Task: estimate the hybrid DFT (HSE06) result for Al4SbP3 (P-43m).
Answer: calculated energy gap 1.16 eV

Q: What does optB86b-vdW give for ScInN2 (R-3m) (+5.4% shear strain between [0001] and [1-100])?
A: The calculated energy gap is 1.75 eV.

Task: estimate the DFT (r2SCAN) result for rock-salt MgO.
Answer: calculated energy gap 5.62 eV
Measurements on it find a band gap of 7.7 eV (rock salt).

Task: estimate the GW (G0W0@PBE) result for NaLiCl₂ (sodium lithium chloride) (P4/mmm, #123).
Answer: calculated energy gap 8.27 eV

Q: What does DFT (r2SCAN) give for ZrMoSi2 (R-3m)?
A: The calculated energy gap is 0.00 eV.

Task: estimate the DFT (PBEsol) result for 3C-SiC (F-43m) (at 6 GPa).
Answer: calculated energy gap 1.21 eV
In experiments on SiC (3C, F-43m) at ambient pressure, the band gap is 2.2 eV (298 K).

Q: What does DFT (PBEsol) give for LiC (Immm) (+1.6% biaxial strain in the (001) plane, other dimensions held)?
A: The calculated energy gap is 3.26 eV.

Task: estimate the HSE06@PBE result for wurtzite BP.
Answer: calculated energy gap 1.67 eV
Experiment gives BP (zinc blende, F-43m) a band gap of 2.0 eV.

Q: What does HSE06@PBE give for ZnTe (F-43m) (at 2 GPa)?
A: The calculated energy gap is 2.41 eV.
Measurements on ZnTe (F-43m) at ambient pressure find a band gap of 2.26 eV (298 K).

Task: estimate the DFT (r2SCAN) result for rutile-type OsO₂ ((110) in-plane biaxial strain of -1.5%).
Answer: calculated energy gap 0.00 eV

Task: estimate the PBE+D3(BJ) result for brucite (MgH₂O₂) (+1% strain applied along the [112̄0] axis).
Answer: calculated energy gap 4.53 eV

Q: What does hybrid DFT (HSE06) give for CaF₂ (calcium fluoride) (Fm3̄m, #225) (ε_biax = -1.5% in the (001) plane, all other strains zero)?
A: The calculated energy gap is 9.64 eV.
When unstrained CaF2 (Fm-3m) is measured, the band gap is 12.0 eV (298 K).